Simulation summary

SrMg2S3 (P-3m1), at 600 K; r2SCAN; grain-interior phonon thermal conductivity parallel to a at 100 nm grain size: 1.8 W/(m K); phonon thermal conductivity in the b direction inside one 100 nm grain: 1.8 W/(m K); c-axis κ_ph within one 100 nm crystallite: 1.3 W/(m K)